First-principles data

zincblende AlP; GW (G0W0 from PBE); calculated minimum direct energy gap: 4.110 eV; vs experiment: smallest direct gap = 3.63 eV (zincblende, 4 K, optical)
YSc2Ga2N5 in Imm2, +1.6% uniaxial strain along [001], other dimensions held; r2SCAN; calculated minimum direct energy gap: 1.372 eV
B3AlP4 in P-4m2; HSE06; calculated minimum direct energy gap: 1.268 eV
Sn2GeSe6 in P-31m, biaxially strained by +2.4% in the (0001) plane, cell otherwise fixed; r²SCAN0; calculated minimum direct energy gap: 2.186 eV
Al2PAs in P-4m2, uniaxial [110] strain of +2%; GW (G0W0 from PBEsol); calculated minimum direct energy gap: 1.969 eV
CsTlP2S6 in Imm2; PBE; calculated minimum direct energy gap: 1.686 eV
SnSi5C6 in P3m1, biaxially strained by +1.5% in the (0001) plane; PBE+D3; calculated minimum direct energy gap: 2.499 eV
Au2BiGaO4 in P-3m1; HSE06; calculated minimum direct energy gap: 1.932 eV